DFT results

DFT (PBEsol) gives the (100) surface of CoNiSi in Pnma (9.8 Å film) a DOS within ~0.2 eV of E<sub>F</sub> of 0.953 states/eV per atom. DFT (PBEsol) gives a (001) slab of Sr<sub>2</sub>VO<sub>4</sub> (roughly 13 Å in thickness, outermost Sr sites occupied by Ba) a DOS within ~0.2 eV of E<sub>F</sub> of 0.318 states/eV per atom, a spin polarization near the Fermi level of 82.55 % and a maximum local spin moment of 0.706 Bohr magnetons. DFT-LDA predicts that CoNi<sub>2</sub>Si<sub>6</sub> in No. 164 has a DOS within ~0.2 eV of E<sub>F</sub> of 0.182 states/eV per atom. DFT-LDA predicts that SrPd<sub>2</sub>BiP in No. 107 has a DOS within ~0.2 eV of E<sub>F</sub> of 0.449 states/eV per atom.